DFT results

- reaction MoH2(Cp)* → MoH2* + (Cp)* on Mo(110): rev-vdW-DF2 (remark: this method puts whole depositions too far uphill) reaction energy for separately adsorbed reactants and products 0.02 eV
- methylated amorphous SiO2 (a model of SiOCH), with 2.8 Si-CH3 and 1.4 OH per nm², bis(ethylcyclopentadienyl)ruthenium adsorbed on a full inhibitor layer of benzoic acid (bound by PhCOOH + OH* → C7H5O2* + H2O; 0.7 per nm²), 1.45 nm² cell: r²SCAN+rVV10 (remark: one patch of a glass that a learned potential made; the slab may have a lower form) nearest-neighbor distance from the molecule's H to surface O 2.45 Å, precursor Ru height relative to the top of the undisturbed layer (highest heavy atom) 0.1 Å, adsorbate net charge from Bader analysis 0.00 e
- a-In-Ga-O (cation ratio In:Ga = 3:1), O atom (bonded to 4 In; 2.20 Å from the defect) at interstitial H (charge -1; as H on metal; nearest metals In at 1.8 Å, In at 2.2 Å, In at 2.5 Å, In at 3.0 Å and In at 3.1 Å): HSE06 on r²SCAN geometries (remark: such values missed their lab check; a learned potential made the glass; usually not the lowest form at this charge) ¹⁷O QCC (C_Q) -2.22 MHz
- gas-phase dissociation SeCl(OEt) → SeCl + OEt: r²SCAN-D4//ωB97X-D3(BJ) (remark: not checked against measurements; a structure keeps a stray imaginary mode) bond strength (BDE, 0 K) 2.18 eV